Calculated properties

[harmonic phonons (r2SCAN+U, with PBEsol+U's Born charges)] VO (vanadium oxide) in Pmmn, element: O: one-dimensional root-mean-square displacement of oxygen at 0 K from r2SCAN+U = 0.0517 angstrom, one-dimensional root-mean-square displacement of oxygen at 298 K from r2SCAN+U = 0.067 angstrom
[an independent-particle absorption spectrum (r2SCAN, shifted to HSE06's gap)] S3 Sb16 Se21 in P-1: calculated absorption onset relative to the band gap = 0.07 eV, birefringence Δn at 589 nm = 1.669, real refractive index (589 nm) = 5.39